Within HSE06 hybrid DFT, Be on Ga's site next to Ca on Ga's site in β-Ga2O3 [C2/m] (in its lowest form at each charge) (remark: the pair may not be bound; its two charges lie on unlike sites or axes; not checked against measurements) is found to have a (−/2−) level relative to the valence band maximum of 1.84 eV, a ∂(ε(-1/-2) − E_VBM)/∂P of 8 meV/GPa and a d[EC − ε(-1/-2)]/dP of 39 meV/GPa. Within PBE0-D3(BJ) on r2SCAN+rVV10 geometries, the reaction Zn-O + H2 → Zn-H + H-O of one molecule with one Zn-O bond in amorphous-phase Zn2SiO4 (at one 1.87 Å bond picked as typical, with the attacked Zn bonded to 4 O, and the leaving O to 1 Si and 2 Zn at angles of 111° and 127° to the bond) (remark: a learned potential made the glass) is found to have a computed Γ-point band gap of the cell before the molecule is introduced of 4.85 eV and a computed reactant-state energy gap of the cell at the Gamma point (molecule alongside) of 4.92 eV. gaseous C6F12O (name: perfluoro(2-methyl-3-pentanone)) was studied in binary-encounter-Bethe (BEB) theory on G0W0 levels//ωB97X-D3(BJ) (remark: not checked against measurements), where its total EI cross section (12 eV) equals 0.00108 Å², its total EI cross section (15 eV) equals 0.193 Å², its total EI cross section (20 eV) equals 2.23 Å², its total EI cross section (30 eV) equals 8.96 Å², its total EI cross section (50 eV) equals 17.3 Å² and its total EI cross section (70 eV) equals 21.1 Å². A defect pair of a vanadium dopant on a Si site and a C-site vacancy in 4H-SiC (4H polytype, charge +1, spin 1, on the hexagonal site of C and the hexagonal site of Si, about C3v symmetry, nucleus: V with 3 C at 2.01 to 2.02 Å, part of the defect and with the most spin) was studied in PBEsol on HSE06 geometries, where its net spin within the atom's Voronoi cell equals 1.488 electrons. Within r2SCAN+rVV10, the band of the skeletal bend at C bonded to three C and Ru (the 3rd highest in wavenumber of 4 such; 2 modes per cell) at the reacting site after the step O-H* + Ru(EtCp)(dmpd) → O-Ru(dmpd)* + EtCpH (dmpd = 2,4-dimethylpentadienyl) on α-cristobalite SiO2(101) with 4.9 single silanols per nm² (1.6 nm² cell) (remark: such values missed their lab check in r2SCAN+rVV10; the product may have lower forms) is found to have an intensity-weighted average harmonic wavenumber of 544 cm-1 and a harmonic frequency of the deuterated isotopologue (D replacing H) of 445 cm-1. An In atom (neighbours O at 2.08, 2.10, 2.15, 2.23, 2.25 and 2.43 Å; nearest metal Zn at 2.83 Å; 2.58 Å from the defect) at interstitial H (charge +1; as a hydroxyl; nearest metals In at 2.6 Å, Ga at 2.6 Å, In at 2.7 Å, In at 3.1 Å and In at 3.2 Å) in amorphous In-Ga-Zn oxide (In:Ga:Zn = 2:1:3) was studied in LAK on r2SCAN geometries (remark: such values missed their lab check, which had only other elements; a learned potential made the glass; includes a lasting rearrangement of the glass), where its ¹¹⁵In C_Q equals 251 MHz and its asymmetry ηQ of the quadrupole coupling tensor equals 0.59. An O atom (neighbours Ga at 1.80 Å (which has 4 O), Zn at 1.92 Å (4 O), Zn at 1.92 Å (4 O)) in amorphous InGaZnO4 of low density (5.24 g/cm³) (defect-free, quenched sample 8, 1 eV broadening, energy scale calibrated to ZnO's measured peak) was studied in r2SCAN with half a core hole (remark: not checked against measurements; a learned potential made the glass), where its cross section at the 1st of 3 maxima in the O K-edge NEXAFS spectrum equals 1.01 Mb, its O K-edge XAS intensity at the top of peak 2 of 3 (as a cross section) equals 0.98 Mb and its σ_abs at the 3rd of 3 O K-edge peaks equals 0.68 Mb. 2H-WSe2 (space group P63/mmc) with Br replacing 1% of the Se atoms (3.2×10²⁰ cm⁻³) (bulk layered crystal, periodic array of neutral dopants, at the undoped r2SCAN+rVV10 lattice, no spin-orbit coupling) was studied in LAK on r2SCAN+rVV10 geometries (remark: not checked against measurements; one dopant per cell can't show mixed charge states), where its free electrons per dopant equals 1. Within r2SCAN meta-GGA, an additional zirconium atom in the amorphous Ta75Si25 matrix (relaxed from the largest voids, mean over sites) (remark: a learned potential made the glass) is found to have a Bader charge of Zr at rest of 1.09 e, a volume assigned to zirconium at rest by Bader partitioning of the charge density of 14.5 Å³, a m_Zr at the local minimum of 0 Bohr magnetons and an equilibrium distance between Zr and the closest atom of 2.63 Å. Within rev-vdW-DF2, PtSSe(Se-Pt-S)/PtS2 in AbC AbC stacking, PtSSe on top and its atoms listed from the bottom (sites lettered from the bottom, anions in capitals, strained to a common lattice) (remark: not checked against measurements) is found to have a computed energy band gap of 0.78 eV. A Ga atom (neighbours O at 1.80, 1.81, 1.89 and 1.90 Å; nearest metal Ga at 3.02 Å; 3.24 Å from the defect) at interstitial H (charge +1; as a hydroxyl; nearest metals Ga at 2.6 Å, In at 2.7 Å, In at 2.7 Å, Zn at 3.2 Å and Ga at 3.2 Å) in non-crystalline In–Ga–Zn oxide with [In]:[Ga]:[Zn] = 2:3:1 was studied in HSE06 ΔSCF on r2SCAN geometries (remark: not checked against measurements; a learned potential made the glass; includes a lasting rearrangement of the glass; without the cell's charged background, about 0.2 eV higher per unit of positive charge), where its Ga 2p core-level binding energy shift relative to the Ga average in the defect-free film equals 0.67 eV. Within r2SCAN+rVV10, the band of the antisymmetric N-C stretch of CH3 bonded to N (the higher in wavenumber of 2 such; 2 modes per cell) at the reacting site after the step Ti(NMe2)4 → Ti(NMe2)3* + NMe2* on ruthenium(0001) carrying a quarter monolayer of oxygen in hcp hollows, (2×2) (1.0 nm² cell) (remark: the product may have lower forms) is found to have an average length of the bonds undergoing the stretching vibration of 1.446 Å and a Cartesian force constant of the bonded pair projected onto the bond axis of 19.7 eV/Å². A Ga atom (with a share of the trapped electrons; neighbours O at 1.85, 1.91 and 1.92 Å; nearest metal Ga at 2.42 Å; 1.53 Å from the defect) at an O vacancy (charge 0; the missing O was bonded to 3 Ga; nearest metals Ga at 1.5 Å, Ga at 1.6 Å, Ga at 2.3 Å, In at 3.5 Å and Ga at 3.7 Å) in amorphous In-Ga mixed oxide with a molar In-to-Ga ratio of 1:5 was studied in r2SCAN meta-GGA (remark: such values missed their lab check; a learned potential made the glass), where its C_Q (e²qQ/h) of ⁷¹Ga equals 24.9 MHz and its asymmetry ηQ of the quadrupole coupling tensor equals 0.61. An O atom (neighbours Zn at 2.01 Å (which has 4 O), Zn at 2.01 Å (5 O), In at 2.09 Å (5 O), Zn at 2.10 Å (4 O)) in amorphous In-Zn mixed oxide with a molar In-to-Zn ratio of 1:3 (defect-free, quenched sample 6) was studied in r2SCAN meta-GGA (remark: not checked against measurements; a learned potential made the glass), where its O 1s XPS binding energy shift (initial-state approximation) referenced to the mean of all O sites in the defect-free film equals 0.12 eV. The recoil ejection of CuCl from the surface of initially bare Cu(100), then modified (added Cl: 1.0 per nm²) (kick along the outward normal to the group CuCl as a whole with ligands that it shared with its neighbours, which has 8 Cu-Cu and 3 Cl-Cu bonds to the surface and whose Cu lies 1.67 Å below the highest atom, 1.01 nm² cell at 0 K, one trajectory after a recoil of 5.193 eV) was studied in r2SCAN molecular dynamics, where its force on CuCl at 16.71 fs (positive back toward the surface) equals 1.89 eV/Å, its force on CuCl at 34.89 fs (positive back toward the surface) equals 1.88 eV/Å, its force on CuCl at 54.19 fs (positive back toward the surface) equals 1.65 eV/Å, its force on CuCl at 80.81 fs (positive back toward the surface) equals 1.18 eV/Å, its force on CuCl at 107.09 fs (positive back toward the surface) equals 1.12 eV/Å and its force on CuCl at 142.27 fs (positive back toward the surface) equals 0.90 eV/Å. Within LAK on r2SCAN geometries, an O atom (bonded to 2 Ga and 1 Zn; 3.19 Å from the defect) at an O vacancy (charge +2; the missing O was bonded to 2 Ga and 1 Zn; nearest metals Ga at 2.0 Å, Ga at 2.4 Å, Zn at 2.7 Å, Ga at 3.5 Å and Ga at 3.7 Å) in amorphous Ga-Zn oxide (Ga:Zn = 1:1) (remark: such values missed their lab check; a learned potential made the glass) is found to have a NQCC C_Q for ¹⁷O of 5.74 MHz. Within PBEsol on rescaled r2SCAN geometries, O migration by the interstitial mechanism in V2N [P-31m] (remark: not checked against measurements) is found to have an activation barrier for 3D migration neglecting zero-point vibrational energy of 2.73 eV and a 3D diffusion barrier with r2SCAN zero-point correction of 2.72 eV. Within r2SCAN meta-GGA, non-crystalline In–Ga–Zn oxide with [In]:[Ga]:[Zn] = 3:2:1 (defect-free) (remark: such values missed their lab check; a learned potential made the glass) is found to have a highest average absolute ⁶⁷Zn quadrupole coupling constant C_Q of 8 quenched models of 21.7 MHz, a 1σ quench-to-quench scatter of the mean absolute C_Q of ⁶⁷Zn (8 quenched samples) of 0.6 MHz, a mean size of the quadrupole coupling C_Q of ⁷¹Ga, mean over 8 quenched samples of 16.1 MHz, a mean size of the quadrupole coupling C_Q of ⁷¹Ga, lowest of 8 quenched samples of 14.4 MHz, an average magnitude of the ⁷¹Ga quadrupole coupling constant C_Q, maximum of 8 quenched samples of 17.9 MHz and a 1σ spread of the average magnitude of the ⁷¹Ga nuclear quadrupole coupling constant (C_Q) over 8 quenched structures of 1.2 MHz. the reaction Ir(hfac)(CO)2(g) + 5/2 N2H4(g) → Ir(s) + 2 CO2(g) + 5 HCN(g) + 6 HF(g) (hfac: hexafluoroacetylacetonate) was studied in r2SCAN+rVV10//rev-vdW-DF2 (remark: this method missed its lab check, putting depositions too far uphill), where its electronic reaction energy ΔEr equals 1.93 eV, its reaction Gibbs energy at 200 °C with all gaseous species at partial pressures of 1 bar equals -5.75 eV, its reaction Gibbs energy at 300 °C with all gaseous species at partial pressures of 1 bar equals -7.18 eV and its reaction Gibbs energy at 400 °C with all gaseous species at partial pressures of 1 bar equals -8.61 eV. Within r2SCAN+rVV10 on r2SCAN geometries, borosilicate glass with 4 B per 15 Si and one extra La atom (charge 0, mean over cells' lowest sites) (remark: not checked against measurements; the glass is a bond-switching model) is found to have an E_sol vs. bulk La of 0.02 eV and an E_sol (ref. free La atom) of -4.19 eV. Within RPBE ΔSCF on r2SCAN+rVV10 geometries, a Cl atom (bonded to Si, and to W of the surface) of intact adsorbed SiH2Cl2 on clean W(110) surface (coverage 0.88 per nm²) (remark: its lab check passed, but had no case like this; at best metastable, as a reacted form is lower) is found to have a BE(Cl 2p3/2) relative to the Fermi edge with single-line experimental calibration of 198.94 eV. Within r2SCAN molecular dynamics, the recoil ejection of O from the surface of fluorinated α-Al2O3(0001) (15.3 bridging F nm⁻²) (kick 25° from the outward normal at a random open azimuth to the O atom, which has 4 O-Al bonds to the surface and lies 2.07 Å below the highest atom, 1.37 nm² cell at 0 K, one trajectory after a recoil of 20.51 eV) is found to have an O rise (t = 4.08 fs) of 0.57 Å, an O rise (t = 8.01 fs) of 1.03 Å, an O rise (t = 14.11 fs) of 1.53 Å, an O rise (t = 23.73 fs) of 2.01 Å, an O rise (t = 37.56 fs) of 2.55 Å and an O rise (t = 51.92 fs) of 3.06 Å. oxygen vacancy in amorphous indium–zinc oxide (In:Zn atomic ratio 1:2) (156-atom sample no. 2, Fermi level at the conduction band minimum, against ½O2) was studied in HISS (remark: a learned potential made the glass; not checked against measurements), where its defect formation energy at the lowest-energy site, q = +2 equals 2.47 eV. Within HSE06 hybrid DFT, Er on Ca's site in CaF2 [Fm-3m] (with the pure elements as reservoirs) (remark: the guest's 4f shell is frozen; not checked against measurements) is found to have an E_form (EF at midgap) of -1.75 eV, a most stable charge state with the Fermi level at midgap of 1 e, a formation energy in the +1 charge state with the Fermi level at the valence band maximum of -6.48 eV and a formation energy in the 0 charge state with the Fermi level at the valence band maximum of 2.43 eV.